| Formula | Space group | System | Method | Isotropic ¹⁴N hyperfine coupling a [MHz] | Axial ¹⁴N hyperfine coupling b (A∥ = a + 2b) [MHz] | Quadrupole coupling eQVzz/h of ¹⁴N [MHz] | Field-gradient asymmetry η | Net spin on the atom (in its Voronoi cell) [electrons] | Net s spin on the atom (in its PAW sphere) [electrons] |
|---|---|---|---|---|---|---|---|---|---|
| beta-Si3N4 | P63/m | vacancy of N next to a vacancy of Si, charge +1, spin 1, on the N site with 3 Si at a mean 1.73 Å, about C1 symmetry, nucleus: N with 3 Si at 1.70 to 1.74 Å, 4.83 Å from the atom with the most spin, mean of 2 alike | HSE06 | 3.15 | 1.35 | -2.22 | 0.02 | 0.046 | 0.003 |